Formula & Symmetry & Case & Theory & Remark & Result \\
\hline
monoclinic AgPt$_3$Au$_2$ & C2 & - & PBEsol & - & cell volume per atom 15.9 Å3/atom \\
Mo3WS8 & - & sheet & HSE06@PBE & - & computed band gap E$_g$ 2.31 eV \\
In$_3$GaSe$_3$S & - & Pb$_{In}$ defect (next to 1 In and 3 Se) in a sheet, 8.33% Pb & LDA & doubtful & work function φ 4.94 eV \\
Sn6Ge3PbSi2 & C2 & - & GFN1-xTB (tight binding) & - & compression modulus 52 GPa \\